[PBEsol ΔSCF on r2SCAN+rVV10 geometries] bare (10-10) face of GaN, surface Ga atom (bonded to 3 N, and to Cl of the adsorbate; level with the adsorbate-free surface's top heavy atom) beside reacted SiH2Cl2 (split into ClH2Si (on Ga and N) and Cl (on Ga)), surface coverage 1.01 nm⁻² (remark: its lab check passed, but had no case like this; its calibration, in a metal, may not carry over; other products may be lower): BE(Ga 2p3/2) relative to E_vac of the surface prior to adsorption (single-line experimental calibration) = 1122.35 eV
[PBEsol ΔSCF on r2SCAN+rVV10 geometries] bare amorphous InGaZnO₄ substrate, surface Ga atom (bonded to 4 O, and to Cl of the adsorbate; 1.8 Å below the adsorbate-free surface's top heavy atom) beside intact adsorbed SiHCl3, surface coverage 0.86 nm⁻² (remark: its lab check passed, but had no case like this; one small patch, and a learned potential made the glass; partly dissociated, with a bond stretched by over 18%; its calibration, in a metal, may not carry over; at best metastable, as a reacted form is lower): BE(Ga 2p3/2) relative to E_vac of the surface prior to adsorption (single-line experimental calibration) = 1122.87 eV